interstitial O in amorphous InGaZnO4 (cooled at 270 K/ps), at a site where it rests at charge 0 as a peroxide ion, with O bonded to In at 2.18 Å, In at 2.21 Å, and O bonded to In at 2.11 Å by hybrid DFT (HSE06) (remark: a learned potential made the glass; not checked against measurements, and a related check on crystals missed; a single hole may be bound too weakly; one site in one model) => transition level ε(0/−) measured down from the CBM 0.29 eV, transition level ε(−/2−) measured down from the CBM 1.47 eV, acceptor ionization energy (0/−) 2.34 eV, transition level ε(−/2−) measured from the VBM 1.16 eV